manganese tungsten boride (MnWB$_{4}$) (#11) / r2SCAN-L (remark: doubtful: it includes the strain energy of another functional's geometry) / formation energy: -0.24 eV per atom
Rh2AgSn4 (R-3m) / TM (remark: doubtful: it includes the strain energy of another functional's geometry) / formation energy: -0.36 eV per atom
vanadium carbide (V$_{3}$C) (#62) / r2SCAN meta-GGA / formation energy: -0.41 eV per atom
K$_{4}$InBr$_{2}$Cl$_{3}$ (#12) / r2SCAN+D3(BJ) (remark: doubtful: it includes the strain energy of another functional's geometry) / formation energy: -1.95 eV per atom
CdHg2Te3 (Cc) / PBEsol+D3 (remark: doubtful: it includes the strain energy of another functional's geometry) / formation energy: -0.11 eV per atom
strontium platinum zinc germanide (Sr$_{2}$Pt$_{3}$ZnGe$_{4}$) (#115) / HSE06 hybrid DFT / formation energy: -0.77 eV per atom
orthorhombic barium orthosilicate / SevenNet-l3i5 (machine-learned potential) / formation energy: -2.98 eV per atom; vs measured: formation enthalpy = -3.3874 eV/atom (298 K)
Fr$_{2}$GeP$_{2}$ (#72) / r2SCAN meta-GGA / formation energy: -0.46 eV per atom
Cd2Hg8S5Se5 (Cm) / GGA-PBEsol / formation energy: -0.27 eV per atom
ordered Zr$_{3}$Mo$_{0.5}$W$_{1.5}$ (#38) / PET-MAD-S 1.6 (machine-learned potential) / formation energy: 0.17 eV per atom
Sr2AuCu (P21/m) / PET-MAD-S 1.6 (machine-learned potential) / formation energy: -0.44 eV per atom
rubidium potassium gold sulfide (RbKAu$_{2}$S$_{2}$) (#38) / r2SCAN meta-GGA / formation energy: -0.89 eV per atom